Computed values

At the CCSD(T)//ωB97X-D3(BJ) level, the gas-phase dissociative ionization e⁻ + NbFCl4 → NbCl4⁺ + F + 2 e⁻ (remark: not checked against measurements; some of this molecule's thresholds have a large triples correction) shows a thermodynamic threshold energy at 0 K of 12.29 eV.
According to CCSD(T)//ωB97X-D3(BJ), the gas-phase dissociative ionization e⁻ + PGMEA → CH3OCH2CHCH3⁺ (rearranged) + OAc + 2 e⁻ (parent molecule: 1-methoxy-2-propyl acetate) has a thermodynamic threshold energy at 0 K of 9.87 eV.
At the PBE0-D3(BJ)//ωB97X-D3(BJ) level, the gas-phase dissociative ionization e⁻ + CoCp(CO)(NMe3) → CoCp(CO) + NMe3⁺ + 2 e⁻ (remark: not checked against measurements; a ground state's spin is unsure) shows a thermodynamic threshold energy at 0 K of 8.16 eV.
According to PBE0-D3(BJ)//ωB97X-D3(BJ), the gas-phase dissociative electron attachment e⁻ + CoCp(PF3) → Co(PF3) + Cp⁻ (remark: not checked against measurements) has a thermodynamic threshold energy at 0 K of 2.32 eV.
At the B2GP-PLYP-D3(BJ)//ωB97X-D3(BJ) level, the gas-phase dissociative ionization e⁻ + PMe2(NEtMe) → PMe(NEtMe) + CH3⁺ + 2 e⁻ (remark: not checked against measurements) shows a thermodynamic threshold energy at 0 K of 12.63 eV.
At the CCSD(T)//ωB97X-D3(BJ) level, the gas-phase dissociative electron attachment e⁻ + SbMe2(NHtBu) → SbMe2⁻ + NHtBu (remark: not checked against measurements) shows a thermodynamic threshold energy at 0 K of 1.70 eV.
At the ωB97M-V//ωB97X-D3(BJ) level, the gas-phase dissociative ionization e⁻ + Ir(NMe2) → Ir + NMe2⁺ (rearranged) + 2 e⁻ (remark: not checked against measurements) shows a thermodynamic threshold energy at 0 K of 8.49 eV.
At the CCSD(T)//ωB97X-D3(BJ) level, the gas-phase ion-pair formation e⁻ + PMe2(OiPr) → PMe2⁻ + OiPr⁺ (rearranged) + e⁻ (remark: not checked against measurements) shows a thermodynamic threshold energy at 0 K of 8.78 eV.
According to PBE0-D3(BJ)//ωB97X-D3(BJ), electron-impact dissociative attachment of NbCl5(C2H4) gas forming NbCl4(C2H4) and Cl⁻ (remark: not checked against measurements) has a thermodynamic threshold energy at 0 K of -0.70 eV.
At the B2GP-PLYP-D3(BJ)//ωB97X-D3(BJ) level, the gas-phase dissociative electron attachment e⁻ + WO2(NEt2)2 → WO(NEt2)2 + O⁻ (remark: not checked against measurements) shows a thermodynamic threshold energy at 0 K of 5.96 eV.
At the ωB97M-V//ωB97X-D3(BJ) level, the gas-phase dissociative electron attachment e⁻ + SbH2(OtBu) → SbH2⁻ + OtBu (remark: not checked against measurements) shows a thermodynamic threshold energy at 0 K of 1.38 eV.
According to ωB97M-V//ωB97X-D3(BJ), the gas-phase dissociative ionization e⁻ + Co(CO)2(NO)(py) → Co(CO)2(py) + NO⁺ + 2 e⁻ (py: pyridine) (remark: not checked against measurements; far from the other functionals; spin-contaminated) has a thermodynamic threshold energy at 0 K of 11.12 eV.
According to PBE0-D3(BJ)//ωB97X-D3(BJ), the gas-phase dissociative ionization e⁻ + Y(NH2)(OEt)2 → Y(OEt)2 + NH2⁺ + 2 e⁻ (remark: not checked against measurements) has a thermodynamic threshold energy at 0 K of 14.95 eV.
At the B2GP-PLYP-D3(BJ)//ωB97X-D3(BJ) level, the gas-phase dissociative electron attachment e⁻ + CoCp(thf) → CoCp⁻ + THF (thf: tetrahydrofuran) (remark: not checked against measurements; a structure keeps a stray imaginary mode) shows a thermodynamic threshold energy at 0 K of 0.39 eV.
According to PBE0-D3(BJ)//ωB97X-D3(BJ), the gas-phase ion-pair formation e⁻ + HfF2(NMe2)2 → HfF2(NMe2)⁻ + NMe2⁺ (rearranged) + e⁻ (remark: not checked against measurements) has a thermodynamic threshold energy at 0 K of 9.12 eV.
At the r2SCAN-D4//ωB97X-D3(BJ) level, the gas-phase ion-pair formation e⁻ + Sb(SMe)3 → Sb(SMe)2⁺ + SMe⁻ + e⁻ (remark: not checked against measurements) shows a thermodynamic threshold energy at 0 K of 7.39 eV.
At the B2GP-PLYP-D3(BJ)//ωB97X-D3(BJ) level, hfac⁻ formation by DEA to gaseous SiCl3(1,1,1,5,5,5-hexafluoropentane-2,4-dionato), with SiCl3 as the neutral co-fragment (hfac: hexafluoroacetylacetonato) (remark: not checked against measurements) shows a thermodynamic threshold energy at 0 K of 0.19 eV.
According to ωB97M-V//ωB97X-D3(BJ), the gas-phase DEA channel Fe(CO)3(PF3) + e⁻ → Fe(CO)2(PF3)⁻ + CO (remark: not checked against measurements; the double hybrid and the other functionals disagree; a ground state's spin is unsure) has a thermodynamic threshold energy at 0 K of -0.25 eV.
According to CCSD(T)//ωB97X-D3(BJ), the gas-phase dissociative electron attachment e⁻ + MoCpBr2 → MoCpBr⁻ + Br (remark: not checked against measurements) has a thermodynamic threshold energy at 0 K of 2.22 eV.
According to CCSD(T)//ωB97X-D3(BJ), the gas-phase ion-pair formation e⁻ + HfCl3(NMe2) → HfCl3⁻ + NMe2⁺ (rearranged) + e⁻ (remark: not checked against measurements) has a thermodynamic threshold energy at 0 K of 8.56 eV.
According to CCSD(T)//ωB97X-D3(BJ), the gas-phase dissociative ionization e⁻ + AsMe2(OiPr) → AsMe(OiPr) + CH3⁺ + 2 e⁻ (remark: not checked against measurements) has a thermodynamic threshold energy at 0 K of 12.50 eV.
At the r2SCAN-D4//ωB97X-D3(BJ) level, the gas-phase dissociative electron attachment e⁻ + Cr(CO)4(CNMe) → Cr(CO)4 + CNMe⁻ (as loosely held pieces) (CNMe: methyl isocyanide) (remark: not checked against measurements) shows a thermodynamic threshold energy at 0 K of 2.12 eV.
According to B2GP-PLYP-D3(BJ)//ωB97X-D3(BJ), the gas-phase dissociative ionization e⁻ + ScCp2H → ScCpH + Cp⁺ + 2 e⁻ (remark: not checked against measurements) has a thermodynamic threshold energy at 0 K of 12.87 eV.
According to B2GP-PLYP-D3(BJ)//ωB97X-D3(BJ), the gas-phase ion-pair formation e⁻ + Mo(CO)5(SMe2) → Mo(CO)5⁻ + Me2S⁺ + e⁻ (remark: not checked against measurements) has a thermodynamic threshold energy at 0 K of 8.15 eV.
At the ωB97M-V//ωB97X-D3(BJ) level, the gas-phase dissociative ionization e⁻ + AsCl2(SMe) → AsCl2 + SMe⁺ (rearranged) + 2 e⁻ (remark: not checked against measurements) shows a thermodynamic threshold energy at 0 K of 10.31 eV.
At the B2GP-PLYP-D3(BJ)//ωB97X-D3(BJ) level, the gas-phase dissociative ionization e⁻ + SbCl2(NEtMe) → SbCl(NEtMe)⁺ + Cl + 2 e⁻ (remark: not checked against measurements) shows a thermodynamic threshold energy at 0 K of 10.07 eV.
According to CCSD(T)//ωB97X-D3(BJ), the gas-phase dissociative ionization e⁻ + La(SiMe3)Cl2 → LaCl2⁺ + SiMe3 + 2 e⁻ (remark: not checked against measurements) has a thermodynamic threshold energy at 0 K of 8.32 eV.
At the CCSD(T)//ωB97X-D3(BJ) level, the gas-phase dissociative electron attachment e⁻ + Nb(vinyl)Cl4 → NbCl4⁻ + C2H3 (remark: not checked against measurements; some of this molecule's thresholds have a large triples correction) shows a thermodynamic threshold energy at 0 K of -0.51 eV.
According to CCSD(T)//ωB97X-D3(BJ), the gas-phase dissociative electron attachment e⁻ + SiF(NMe2)2 → SiF(NMe2) + NMe2⁻ (remark: not checked against measurements) has a thermodynamic threshold energy at 0 K of 1.39 eV.
At the PBE0-D3(BJ)//ωB97X-D3(BJ) level, the gas-phase dissociative ionization e⁻ + As(OH)(OiPr)2 → As(OH)(OiPr)⁺ + OiPr + 2 e⁻ (remark: not checked against measurements) shows a thermodynamic threshold energy at 0 K of 10.30 eV.
According to ωB97M-V//ωB97X-D3(BJ), the gas-phase ion-pair formation e⁻ + Ge(NMe2)3 → Ge(NMe2)2⁻ + NMe2⁺ (rearranged) + e⁻ (remark: not checked against measurements) has a thermodynamic threshold energy at 0 K of 6.72 eV.
According to r2SCAN-D4//ωB97X-D3(BJ), the gas-phase dissociative electron attachment e⁻ + Cr(CO)5(PF3) → Cr(CO)5⁻ + PF3 (remark: not checked against measurements) has a thermodynamic threshold energy at 0 K of -0.62 eV.